Simulation summary

Formula & System & Functional & Remark & Result \\
\hline
the gas-phase ion-pair formation e⁻ + CrOBr → CrBr⁺ + O⁻ + e⁻ & - & ωB97M-V//ωB97X-D3(BJ) & not checked against measurements; unsure, as CCSD(T) disagrees & thermochemical threshold E$_{th}$(0 K) 11.27 eV \\
amorphous Al2O3 with 7.2 OH per nm² & reaction O-H* + SiHCl3 → O-SiCl3* + H2, 1.11 nm² cell & r2SCAN+rVV10 & this method missed its lab check on barriers; a higher saddle may lie on the way; one patch of a glass that a learned potential made; other bonds change too; the slab has a lower form & TS energy relative to separated reactants -0.37 eV \\
H-terminated Ge(110) & reaction Si3H8(g) + H* → Si2H5* + SiH4(g) (exchange with a surface group; the molecule's Si atom gives one of its own H atoms to the leaving group, and takes the surface's) at a surface Ge atom, 1.36 nm² simulation cell & r2SCAN+rVV10 & not checked against measurements & binding energy before reaction (negative if bound) -0.33 eV; energy change on going from the separated reactants to the separated products -0.44 eV; ΔE$_{rxn}$ from the separated reactants to the adsorbed products, prior to desorption -0.62 eV; product desorption energy 0.17 eV \\
a-InGaZnO$_4$ at a low density of 4.75 g/cm³ & O atom (bonded to 1 In, 1 Ga and 1 Zn at 1.86 to 2.02 Å), melt-quench model no. 7, without defects & r²SCAN & such values missed their lab check; a learned potential made the glass & ¹⁷O quadrupole coupling constant (C_Q) 5.11 MHz; EFG asymmetry parameter η 0.88 \\